{"formula": "PtRhSi", "sg": "F-43m", "case": "Al_Pt center, 1 out of 8", "xc": "r2SCAN meta-GGA", "substitution energy [eV]": 0.6}